Simulation summary

compound & space group & system & method & result \\
\hline
Cs4RbCuSb2 & R-3m & +2% uniaxial strain along [1-100] & PET-MAD-S 1.6 (machine-learned potential) & E_strained − E_unstrained -1.009 meV per atom; tension-positive uniaxial stress -0.122 GPa \\
NaFeBi2O6 & R3 & - & HSE & largest atomic spin magnetic moment 4.189 μ_B \\